Simulation summary

Q: What does LAK on r2SCAN geometries give for a Ga atom (bonded to 5 O; to 4 O without the defect; 3.13 Å from the defect) at interstitial H (charge +1; as a hydroxyl; nearest metals Ga at 2.4 Å, Ga at 2.5 Å, Zn at 2.7 Å, Ga at 3.0 Å and Ga at 3.1 Å) in amorphous form of InGaZnO4 (remark: such values missed their lab check; a learned potential made the glass)?
A: The quadrupole interaction constant C_Q of the ⁷¹Ga nucleus is 8.7 MHz.